Simulation summary

DFT (r2SCAN) predicts that tetragonal CuY2Mg (space group P4/mmm) (using the MgY2Ag cell parameters) has a ρph(300 K) in the ab plane of 43.89 micro-ohm cm, a phonon contribution to the c-axis resistivity at room temperature of 70.02 micro-ohm cm, an electron-phonon coupling constant λ of 0.665 and an electron mean free path (EMFP) at room temperature of 3.146 nm.
DFT-PBEsol predicts that tetragonal PdCd3 (space group I4/mmm) has a ρph(300 K) in the ab plane of 6.232 micro-ohm cm, a phonon contribution to the c-axis resistivity at room temperature of 8.899 micro-ohm cm, an electron-phonon coupling constant λ of 0.303 and an electron mean free path (EMFP) at room temperature of 16.00 nm.
DFT (r2SCAN) predicts that tetragonal Al5TiRh4 (space group P4/mmm) (using the Rh4CuAl5 cell parameters) has a ρph(300 K) in the ab plane of 13.14 micro-ohm cm, a phonon contribution to the c-axis resistivity at room temperature of 20.10 micro-ohm cm, an electron-phonon coupling constant λ of 0.177 and an electron mean free path (EMFP) at room temperature of 19.83 nm.
DFT-PBEsol predicts that hexagonal Al3ZnZr2 (space group P63/mmc) has a ρph(300 K) in the ab plane of 37.80 micro-ohm cm, a phonon contribution to the c-axis resistivity at room temperature of 21.79 micro-ohm cm, an electron-phonon coupling constant λ of 0.173 and an electron mean free path (EMFP) at room temperature of 8.044 nm.